Simulation summary

SrZn3Sb3 [R-3, #148], substitutional Pb impurity at the Sb site (Pb_Sb), substituted fraction x = 1/12
functional: r²SCAN
substitution energy: 0.94 eV

SiC [P3m1], Ge substituting for C (site 1 of 5), 1 in 35
functional: GGA-PBEsol
substitution energy: 4.07 eV